Calculated properties

| Crystal | Space group | Case | Theory | Remark | Energy gain of the trapped state over the delocalized state [eV] |
|---|---|---|---|---|---|
| Na₃NdSc₂Te₆ | C2/m | electron self-trapping | r2SCAN+rVV10 | no self-trapped carrier was found | 0.00 |
| ordered GaAs₀.₇₅P₀.₂₅ | P4̄3m | electron self-trapping | DFT-r2SCAN | no self-trapped carrier was found | 0.00 |